Q: What does r²SCAN+rVV10 give for a (100)-oriented surface of PbSe2 (lead diselenide) [Pa-3] (outermost layer Se, subsurface Pb, from the bulk band edges)?
A: The CBM depth below vacuum is 3.6 eV.

Q: What does HSE06 hybrid DFT give for the SrSi2O5(110) surface [Cmce] (outermost layer a half-occupied layer of Si2O4, subsurface SrSiO3, SrSiO3 and Si2O4, from the bulk band edges)?
A: The CBM depth below vacuum is 1.5 eV.

Q: What does HSE06 hybrid DFT give for the (001) surface of Y2Se3 [Fddd] (ending in YSe2 over Y2Se2, from the bulk band edges)?
A: The CBM depth below vacuum is 3.5 eV.

Task: estimate the r2SCAN meta-GGA result for the Ca10V3O12(PO4)3F2(10-11) surface [P-6] (outermost layer O, subsurface a half-occupied layer of Ca, O, O and CaVO, from the bulk band edges).
Answer: CBM depth below vacuum 2.5 eV

Q: What does r2SCAN meta-GGA give for the Mg2InSbO6(11-20) surface [R3] (outermost layer O, subsurface O, O and Mg2InSb, from the bulk band edges)?
A: The CBM depth below vacuum is 5.0 eV.

Task: estimate the r2SCAN meta-GGA result for the (001) surface of LaNb3O9 [P21/m] (ending in 2 O over La, from the bulk band edges).
Answer: CBM depth below vacuum 3.5 eV

Task: estimate the r2SCAN meta-GGA result for the orthorhombic perovskite bismuth indate(110) surface [Pna21] (outermost layer a half-occupied layer of Bi, subsurface a half-occupied layer of O, a half-occupied layer of Bi and 2 O, from the bulk band edges).
Answer: CBM depth below vacuum 2.2 eV

Task: estimate the r2SCAN meta-GGA result for a (24-1)-oriented surface of NaYO2 (sodium yttrium oxide) [C2/c] (outermost layer NaYO2, subsurface NaYO2, from the bulk band edges).
Answer: CBM depth below vacuum -0.2 eV

Q: What does HSE06 hybrid DFT give for the ordered Hg0.5Cd0.5Se(101) surface [I-42d] (outermost layer a half-occupied layer of Se, subsurface Hg, Se and Cd, from the bulk band edges)?
A: The CBM depth below vacuum is 5.6 eV.

Q: What does r2SCAN meta-GGA give for the HfSnO4(110) surface [Cmmm] (outermost layer O, subsurface Hf, from the bulk band edges)?
A: The CBM depth below vacuum is 5.1 eV.

Task: estimate the HSE06 hybrid DFT result for the C22H18CuLu2N2O18(01-1) surface [P-1] (outermost layer H (out of CH), subsurface 3 H (out of CH4), C, CH (out of CH4), C (out of CH) and H, from the bulk band edges).
Answer: CBM depth below vacuum 2.3 eV

Task: estimate the HSE06 hybrid DFT result for a (101)-oriented surface of bavsiite (BaVSi2O7) (outermost layer O, subsurface O and V, from the bulk band edges).
Answer: CBM depth below vacuum 3.5 eV

Q: What does r2SCAN meta-GGA give for the OsSbS(001) surface [P21/c] (outermost layer Sb, subsurface S, from the bulk band edges)?
A: The CBM depth below vacuum is 3.6 eV.

Task: estimate the HSE06 hybrid DFT result for the AgMg2AlSe4(101) surface [I-42m] (outermost layer a half-occupied layer of Ag, subsurface Se, from the bulk band edges).
Answer: CBM depth below vacuum 3.5 eV

Q: What does r2SCAN meta-GGA give for the B-type aluminum metaphosphate(011) surface (outermost layer AlO3, subsurface P, from the bulk band edges)?
A: The CBM depth below vacuum is 1.8 eV.

Task: estimate the HSE06 hybrid DFT result for the Ba2NbN3(001) surface [C2/c] (outermost layer N, subsurface Ba, from the bulk band edges).
Answer: CBM depth below vacuum 1.5 eV

Q: What does HSE06 hybrid DFT give for the CuCoF4(111) surface [Cmmm] (outermost layer 2 F, subsurface CuCo, from the bulk band edges)?
A: The CBM depth below vacuum is 4.8 eV.

Q: What does r2SCAN meta-GGA give for the (110) surface of Zn3BeSe4 [I-42m] (ending in ZnBeSe2 over Se, from the bulk band edges)?
A: The CBM depth below vacuum is 3.6 eV.

Task: estimate the HSE06 hybrid DFT result for the (001) surface of LaSeCl [Pnma] (ending in Se over La, from the bulk band edges).
Answer: CBM depth below vacuum 3.6 eV

Task: estimate the HSE06 hybrid DFT result for a (100)-oriented surface of TeF4 (tellurium tetrafluoride) [P212121] (outermost layer F, subsurface F (out of TeF), F, Te (out of TeF), F and F, from the bulk band edges).
Answer: CBM depth below vacuum 4.0 eV

Task: estimate the HSE06 hybrid DFT result for the Zn3MnSe4(102) surface [I-42m] (outermost layer Zn3MnSe4, subsurface Zn3MnSe4, from the bulk band edges).
Answer: CBM depth below vacuum 3.8 eV

Task: estimate the HSE06 hybrid DFT result for a (001)-oriented surface of Ba2GeO4 (barium orthogermanate) [P21/c] (outermost layer Ba, subsurface O, from the bulk band edges).
Answer: CBM depth below vacuum -0.7 eV

Task: estimate the r²SCAN+U result for the MgV4O10(01-1) surface [P-1] (outermost layer VO, subsurface O, from the bulk band edges).
Answer: CBM depth below vacuum 5.5 eV

Q: What does r2SCAN meta-GGA give for the BaGd2O4(111) surface [Fd-3m] (outermost layer a half-occupied layer of Gd, subsurface Ba, from the bulk band edges)?
A: The CBM depth below vacuum is -1.4 eV.

Q: What does r2SCAN meta-GGA give for the (111) surface of Bi4V2O11 [Cm] (ending in half a plane of O over Bi and Bi, from the bulk band edges)?
A: The CBM depth below vacuum is 2.9 eV.

Task: estimate the HSE06 hybrid DFT result for a (0001)-oriented surface of TiS2 (titanium disulfide) [R-3m] (outermost layer S, subsurface Ti, from the bulk band edges).
Answer: CBM depth below vacuum 5.6 eV

Task: estimate the r2SCAN meta-GGA result for the beta-Zr2N2S(10-10) surface (outermost layer a half-occupied layer of S, subsurface ZrN, from the bulk band edges).
Answer: CBM depth below vacuum 4.4 eV

Task: estimate the HSE06 hybrid DFT result for the Ag2CuAsS4(110) surface [I-4] (outermost layer S, subsurface AgAs, from the bulk band edges).
Answer: CBM depth below vacuum 5.1 eV

Q: What does r²SCAN+rVV10 give for the ZnInGaSe4(110) surface [I-4] (outermost layer a half-occupied layer of InSe2, subsurface Se, from the bulk band edges)?
A: The CBM depth below vacuum is 4.3 eV.

Task: estimate the r2SCAN meta-GGA result for the ordered Hf0.5Zr0.5O2(101) surface [I41md] (outermost layer 2 O, subsurface 2 O and Hf3Zr, from the bulk band edges).
Answer: CBM depth below vacuum 2.7 eV

Task: estimate the r²SCAN+U result for the K6Co2O5(111) surface [P42/mnm] (outermost layer K, subsurface K and 2 K, from the bulk band edges).
Answer: CBM depth below vacuum 0.0 eV

Q: What does r²SCAN+rVV10 give for the C8HN4O2Rb(100) surface [P21/c] (outermost layer OH, subsurface RbCN2, from the bulk band edges)?
A: The CBM depth below vacuum is 4.0 eV.